DFT results

We ran HISS on an interstitial O2 molecule in amorphous In-Zn oxide (In:Zn = 1:1) (at a site beside a void where it rests at charge 0 as a triplet O2 molecule, with O bonded to no metal, and O bonded to no metal) (remark: a learned potential made the glass; not checked against measurements, and a related check on crystals missed; one site in one model) and found that its (0/2−) transition level below the conduction band is 0.62 eV, its (0/−) acceptor level below the conduction band is 0.91 eV and its (−/2−) double acceptor level below the conduction band is 0.33 eV.